Simulation summary

At the transition-state theory on r2SCAN+rVV10 (no better than guessing on published processes) level, the initial uptake of MoF6 with no inhibitor on Mo(110), with half a layer of O in threefold hollows (2×1) versus amorphous Si3N4 with 4.3 NH2 and 4.3 NH per nm² (precursor at 10 Pa) (remark: this method missed its lab check on sticking probabilities; first steps on ideal surfaces, not a film's selectivity; one patch of a glass that a learned potential made; the slab has a lower form; this approach missed its lab check on selectivity; uptake on O-covered Mo may be too high) shows a log10 of the uptake rate on O-covered Mo over that on Si3N4 at 250 °C of 0.2, a log10 of the uptake rate on O-covered Mo over that on Si3N4 at 400 °C of 1.0 and a log10 of the uptake rate on O-covered Mo over that on Si3N4 at 550 °C of 1.3.